Calculated properties

At the optB86b-vdW on r2SCAN geometries level, Mg on the Hf site in HfN (hafnium mononitride) (space group Fm-3m) (chemical-potential range limited by precipitation of the pure elements or by vacancies forming spontaneously, without other compounds as competing phases) (remark: not checked against measurements) shows a defect formation energy of dissolved Mg, Hf-rich chemical potentials, bulk Mg reference of 0.52 eV and a defect formation energy of dissolved Mg, N-rich chemical potentials, bulk Mg reference of -1.14 eV.

At the rev-vdW-DF2 level, CH₂CH₂OH adsorbed on the Mo(110) surface precovered with 10.7 × 10^14 O atoms/cm² (surface cell area 1.12 nm²) (remark: the layer rearranges into a lower form than its reference; the layer has a lower arrangement that the search missed) shows a shortest C-Mo distance (adsorbate C, surface Mo) of 2.30 Å, a shortest O-Mo distance (adsorbate O, surface Mo) of 2.27 Å, a longest C–H bond in the adsorbed species of 1.11 Å, an intra-adsorbate C–C bond length of 1.51 Å, a d_C–O of the adsorbed species of 1.51 Å and a d_O–H of the adsorbed species of 0.98 Å.

At the RPBE on r2SCAN geometries level, vacancy-assisted Sn migration in TiC (titanium monocarbide) (space group Fm-3m) (substitutional on the C site, paired with V_C) (remark: not checked against measurements; activation energies built on it missed their lab check) shows a barrier to long-range 3D migration of 2.60 eV and a highest transition-state energy among the impurity hops, referenced to the ground-state impurity–vacancy complex of 1.39 eV.

At the rev-vdW-DF2 level, Rh(MeCp)(chd) adsorbed on Rh(211) precovered with 11.2 H per nm² (1.78 nm² cell, chd: 1,3-cyclohexadiene) (remark: an adsorbate's ring lies on the surface, and has nearly left its metal) shows a q_Bader(ads) of 0.08 e, a work-function difference between the surface with and without the adsorbate of -1.33 eV and a highest unscaled harmonic adsorbate frequency ω_max of 3088 cm-1.

At the rev-vdW-DF2 with HSE06 band edges level, the Mo interstitial in stibnite antimony(III) sulfide (chemical potentials referenced to the elemental phases) (remark: a lower state may be missing; not checked against measurements) shows a defect formation energy with EF halfway between the VBM and CBM of 1.09 eV and a favored charge state for the Fermi level at the gap center of 3 e.

According to LAK on r2SCAN geometries, 4H-SiC (P63mc) with Mg on 6.25% of the C sites (3.0×10²¹ cm⁻³) (periodic array of neutral dopants, site beside 4 Si (quasi-cubic), at the undoped r2SCAN lattice, site symmetry 1, no spin-orbit coupling) (remark: not checked against measurements; the structure may be peculiar to so small a cell; another form is close in energy, and other methods may prefer it) has a doped-to-pristine valence band velocity ratio with band folding removed, at the level reached by one hole per dopant of 0.81, a percentage of spectral weight left in the unfolded valence band at the level reached if each dopant contributed one hole of 63 %, a fraction of valence-band states on Mg at the Fermi energy set by one hole per dopant of 0.1 % and an undoped-host share of the valence band on the replaced atom at the Fermi level for one hole per dopant of 4.3 %.

According to r2SCAN+rVV10, the reaction O-Ta(NMe2)4* → O-TaH(NMe2)3* + MeN=CH2 (β-hydride elimination; following O-H* + Ta(NMe2)5 → O-Ta(NMe2)4* + HNMe2; the grafted Ta is bonded to one O of the surface) on α-cristobalite SiO₂(101) surface with 4.9 single silanol groups/nm² (1.63 nm² supercell) has a difference in surface-normal dipole per cell, reacted surface without any gaseous product minus the step's starting surface (positive towards the vacuum) of 0.03 e Å.

According to HSE06 hybrid DFT, a complex of Sn on the Hf site and Ta on the Hf site in m-hafnium dioxide (N↑ − N↓ equivalent to 0 μB at q = +1 and 1 μB at q = 0, higher-lying local minimum at q = 0) (remark: one charge is never the lowest (negative U)) has a (+/0) charge transition level above the VBM of 4.62 eV and a (+/0) charge transition level below the CBM of 1.10 eV.